Computed values

Within r²SCANh, ZrTi<sub>3</sub>S<sub>8</sub> (R-3m, #166) (remark: doubtful: it includes the strain energy of another functional's geometry) is found to have a mixing enthalpy with respect to Fd-3m TiS<sub>2</sub> and Fd-3m ZrS<sub>2</sub> of 10.16 meV per atom.